DFT results

HSE06 gives Fr₂CuAgTiS₄ [C222, orthorhombic] (+2% axial strain in the [010] direction) a calculated band-gap energy of 2.5 eV.
PBEsol gives KNa₂SbSeS₃ [Cm, monoclinic] (remark: without LO-TO splitting) a maximum zone-center phonon frequency (no LO-TO splitting) of 369 cm^-1.
PBEsol predicts that Eu₂Fe₄AsP₃ [Amm2, orthorhombic] has an E_form of -1.0 eV per atom.
MS-B86bl gives BaCuZnAs2 [I-4m2] a calculated band-gap energy of 0.0 eV.
Stillinger-Weber (force field) gives Cd₂HgSe₂Te [P3m1, trigonal] (remark: without LO-TO splitting) a maximum zone-center phonon frequency (no LO-TO splitting) of 249 cm^-1.
LDA gives InGa2N3 [I-4m2] (+1.5% uniaxial strain along [001]) a calculated band-gap energy of 0.7 eV.
vdW-DF2 predicts that MoTiSiC₃ [P3m1, trigonal] has a calculated band-gap energy of 0.0 eV.
HSE06 gives TiCu₃Al₄ [P4/mmm, tetragonal] a calculated band-gap energy of 0.0 eV.
rev-vdW-DF2 gives ScAu2Sb [I4/mmm] a calculated band-gap energy of 0.0 eV.
r2SCAN gives AgLaSn [P6₃/mmc, hexagonal] an average volume per atom of 27 A^3/atom.
r2SCAN gives 2H-germanium ([0001], [112̄0] shear strain component = +3%) an average distance from each atom to its closest neighbor of 2.444 Å, a minimum distance from Ge to its nearest neighbors of 2.444 Å and a maximum distance from Ge to its first-shell neighbors of 2.470 Å.
r2SCAN gives SrMg₃O₄ [Cmmm, orthorhombic] an average volume per atom of 11 A^3/atom.
LAK gives Y₂NiP [Amm2, orthorhombic] (remark: doubtful: it includes the strain energy of another functional's geometry) an E_form of -1.0 eV per atom.
r2SCAN gives Ni2Al3 [I4/mmm] (remark: without LO-TO splitting) a maximum zone-center phonon frequency (no LO-TO splitting) of 389 cm^-1.
rMS-RPBEl predicts that CaYB₂O₆ [R3̄, rhombohedral] (remark: doubtful: the average over energy may be far from the value at the Fermi level itself, and can even change the other way) has a mean density of states in a window of roughly ±0.2 eV centred on E_F of 0.727 states/eV per atom.
PBEsol predicts that MgCdSeTe [I2₁2₁2₁, orthorhombic] (remark: without LO-TO splitting) has a maximum zone-center phonon frequency (no LO-TO splitting) of 269 cm^-1.
PBEsol gives Mg₂Cd₂SeS₃ [P1, triclinic] a shear modulus (VRH average) of 16.02 GPa, an E_VRH of 43.80 GPa, a highest Gamma-point phonon wavenumber of the calculated cell of 353.6 cm^-1, an energy relative to the composition-weighted average of MgCdS₂ and MgCdSe₂ in their P1 forms of 3.310 meV atom⁻¹, a Poisson's ratio (Voigt–Reuss–Hill average) of 0.367 and a speed of sound (longitudinal, polycrystalline) of 4.405 km/s.
WC predicts that MoSn₂ [I4/mcm, tetragonal] (remark: doubtful: it includes the strain energy of another functional's geometry) has an E_form of -0.1 eV per atom.
HSE06 gives BaPt₃ [R3̄m, rhombohedral] (remark: doubtful) a mean density of states in a window of roughly ±0.2 eV centred on E_F of 0.295 states/eV per atom and a mean carrier speed at the Fermi energy of 8.136 10⁵ m/s.
PBEsol gives KAg₂PS₄ [I4̄2m, tetragonal] a frequency of the lowest Γ-point optical mode (negative values denote imaginary frequencies) of 29.53 cm^-1.
r2SCAN gives In₆NP₄As [P3m1, trigonal] a unit-cell edge length a of 4.098 Å, a c lattice constant of 20.15 Å, a crystallographic density D_x of 5.110 g/cm³ and an average distance from each atom to its closest neighbor of 2.468 Å.
HSE06 gives rock-salt ScN [Fm-3m] (+1.5% uniaxial strain along [111]) a calculated band-gap energy of 0.9 eV. Experimentally, unstrained ScN (Fm-3m) has a band gap of 0.9 eV.
PBEsol gives Fe₆ZnGe [P4/mmm, tetragonal] (under biaxial strain of -1.6% in the (001) plane) a frequency of the lowest Γ-point optical mode (negative values denote imaginary frequencies) of 151.4 cm^-1.
SevenNet-0 (machine-learned potential) gives Y₆C₂NO₃ [C2/m, monoclinic] (4 GPa) an average volume per atom of 15 A^3/atom.
PBEsol predicts that SrMgZn₄ [P6/mmm, hexagonal] has a ρ_0λ along c of 36.96 10⁻¹⁶ Ω m².
PBEsol predicts that MoCu₂Ag [P4/mmm, tetragonal] (in the unit cell of MoPt₂Ag) has a ρ_0λ along c of 19.47 10⁻¹⁶ Ω m².
HSE06 predicts that wurtzite CdSe [P63mc] has a calculated band-gap energy of 1.6 eV. When it is measured, the band gap is 1.7 eV (bulk).
HSE06 predicts that AgCu₃ [Cmmm, orthorhombic] (remark: doubtful: it includes the strain energy of another functional's geometry) has an E_form of 0.1 eV per atom.
r2SCAN gives Al₃BP₄ [Cm, monoclinic] an average volume per atom of 18 A^3/atom.
r2SCAN+D3(BJ)-ATM predicts that NaBiTi2O6 [P4mm] (remark: without LO-TO splitting) has a maximum zone-center phonon frequency (no LO-TO splitting) of 807 cm^-1.
r2SCAN gives SnTaNbS₆ [Cm, monoclinic] a direction-averaged hole mass m_h (harmonic mean) of 0.217 m_0.
r2SCAN+SOC predicts that In5N3P2 [R-3m] has an E_form of 0.2 eV per atom.